First-principles data

At the PBEsol+DMFT level, the (001) facet of CrGe2LiO6 in #15 (5.1 Å film) shows a calculated band gap of 2.0 eV. At the MS1 level, a (11-20) surface slab of CoCuH6K2 (about 11 Å thick (on the ordered crystal's own axes)) shows a calculated band gap of 1.3 eV. At the HISS level, a (11-20) film of KZnP (about 10 Å thick (on the ordered crystal's own axes), with Na for the outermost K) shows a calculated band gap of 2.2 eV. At the DFT (PBEsol) level, the (100) facet of CdF4Ni in #65 (10.4 Å film) shows a calculated band gap of 0.3 eV. At the r2SCAN+SOC level, MgAgCu2 in I4/mmm shows a calculated band gap of 0.0 eV. At the r2SCAN+rVV10 level, the (100) facet of Ge2MnSc2 in #127 (13.0 Å film) (remark: not the ground state) shows a calculated band gap of 0.0 eV. At the r2SCAN meta-GGA level, MoPd8 in #139 shows a calculated band gap of 0.0 eV. According to r2SCAN+SOC, the (110) facet of C3HfTi2 in #139 (13.3 Å film) has a calculated band gap of 0.0 eV. At the HSE06 hybrid DFT level, the (100) facet of CoCuPt in #107 (10.6 Å film) shows a calculated band gap of 0.0 eV. At the HSEsol level, PdPt8 in #139 shows a calculated band gap of 0.0 eV. At the HSE06 hybrid DFT level, the (11-20) surface of YScCSe in P63mc (9.0 Å film) shows a calculated band gap of 1.0 eV. At the HSE06 hybrid DFT level, a (001) film of YbPdZn (about 8 Å thick) shows a calculated band gap of 0.0 eV. At the HSE06 hybrid DFT level, the (010) facet of CuScSrTe3 in #11 (10.5 Å film) shows a calculated band gap of 1.3 eV. According to rMS-RPBEl, the (110) facet of BaBiCdPSr in #36 (13.3 Å film) has a calculated band gap of 0.7 eV. At the HSE06 hybrid DFT level, AsB5P2Sb2 in #5 shows a calculated band gap of 1.7 eV. According to HSEsol, the (100) facet of AsCu2SbSr in #129 (4.4 Å film) has a calculated band gap of 0.0 eV. At the DFT (PBEsol) level, the (100) facet of CuIrS2 in #10 (17.7 Å film) (remark: doubtful: the gap is so narrow that the bands may be crossed or inverted) shows a calculated band gap of 0.1 eV. According to HSE06 hybrid DFT, the (100) facet of perovskite CaNbO3 (8.5 Å film) has a calculated band gap of 0.0 eV. At the rev-vdW-DF2 level, Nb3SeTe in #42 shows a calculated band gap of 0.0 eV. According to r2SCAN+rVV10, Ni2SbSn2 in #11 has a calculated band gap of 0.0 eV. According to r2SCAN meta-GGA, GaOs2W in #123 has a calculated band gap of 0.0 eV. According to r2SCAN+D3(BJ), Ba2In5Al3 in P-4m2 has a calculated band gap of 0.0 eV. At the PBEsol+DMFT level, a (11-20) surface slab of Mn3N (about 8 Å thick, with Ni for the outermost Mn) shows a calculated band gap of 0.0 eV. At the PBEsol+DMFT level, Ge3NiY2 in #191 shows a calculated band gap of 0.0 eV. At the DFT-LDA level, the (010) surface of IrPTe in Pca21 (6.1 Å film) shows a calculated band gap of 0.8 eV. At the HSE06 hybrid DFT level, AtPSr2 in #166 shows a calculated band gap of 2.4 eV. According to r2SCAN+SOC, the (110) facet of HfS3SeSn in #44 (10.4 Å film) has a calculated band gap of 1.2 eV. According to HSE06 hybrid DFT, Br2Cs in #12 has a calculated band gap of 3.1 eV. According to GLLB-SC, a 2D sheet of CdPbS4Sn2 in #6 (1 layer) has a calculated band gap of 1.0 eV. According to r2SCANh, As2Cs2Ga2O in #12 has a calculated band gap of 1.8 eV. According to DFT-LDA, a (110) film of Pt3Ag7 (about 9 Å thick ({111} on the underlying cubic axes), with Au for the outermost Ag) has a calculated band gap of 0.0 eV. According to r2SCAN+D3(BJ), NbSn2Te2S2Se2 in Cm has a calculated band gap of 0.0 eV.